First-principles data

According to DD-r2SCAN, Ga on Zn's site next to a vacancy of In in InGaZnO4 (P2/m) (with its cations ordered, on the In site with 6 O neighbours at a mean 2.19 Å, net spin 1 μB at charge -1 and 0 μB at charge -2) (remark: such barriers missed their lab check, and real ones can be far lower) has a classical electron-capture energy barrier from the crossing of the configuration-coordinate curves, initial charge -1 of 0.12 eV, a Marcus-theory energy barrier to electron capture, initial charge -1 of 0.16 eV and a nonradiative hole capture barrier in the Marcus approximation, charge state -2 before capture of 0.10 eV. At the r2SCAN level, Bi on Si's site next to interstitial N in diamond cubic Si (Fd-3m) (net spin 1 μB at charge +1 and 0 μB at charge 0) (remark: such barriers missed their lab check, and real ones can be far lower) shows an E_b,p (classical, CC diagram, q = 0 before capture) of 0.01 eV and a nonradiative hole capture barrier in the Marcus approximation, charge state 0 before capture of 0.02 eV.